{"formula": "Ba3Mn2NbO9", "sg": "C2/m", "xc": "r2SCAN+U", "largest sphere-integrated spin magnetisation [μB]": 3.08}
{"formula": "MnPtS₄", "sg": "C2/m", "xc": "r2SCAN+rVV10", "largest sphere-integrated spin magnetisation [μB]": 3.03}
{"formula": "CrCs₂S₄Zn", "sg": "Fddd", "xc": "r2SCAN+rVV10", "largest sphere-integrated spin magnetisation [μB]": 1.82}
{"formula": "PdPt₉Ru₂", "sg": "P4/mmm", "xc": "r²SCAN", "largest sphere-integrated spin magnetisation [μB]": 1.92}
{"formula": "LuCmSe3", "sg": "Cmcm", "xc": "r2SCAN+rVV10", "largest sphere-integrated spin magnetisation [μB]": 6.76}
{"formula": "GdO₂Y", "sg": "P6₃/mmc", "xc": "r²SCAN", "largest sphere-integrated spin magnetisation [μB]": 6.91}
{"formula": "Cl₉Hg₂MnRb₃", "sg": "P3̄m1", "xc": "r2SCAN+U+rVV10", "largest sphere-integrated spin magnetisation [μB]": 4.43}
{"formula": "Mn₆ScSi₆", "sg": "P6/mmm", "xc": "r²SCAN", "largest sphere-integrated spin magnetisation [μB]": 2.20, "altermagnetic stabilisation energy, min E_other − min EAM [meV per magnetic atom]": -197}
{"formula": "V4C2SbS", "sg": "P-6m2", "xc": "r²SCAN", "largest sphere-integrated spin magnetisation [μB]": 0.69}
{"formula": "GeS₄V₂", "sg": "C2/m", "xc": "r²SCAN", "largest sphere-integrated spin magnetisation [μB]": 1.64}
{"formula": "BaCCr", "sg": "P4/nmm", "xc": "r2SCAN+rVV10", "largest sphere-integrated spin magnetisation [μB]": 1.90}
{"formula": "Bi₂Cl₁₂Cs₄Cu", "sg": "C2/m", "xc": "r2SCAN+U+rVV10", "largest sphere-integrated spin magnetisation [μB]": 0.54}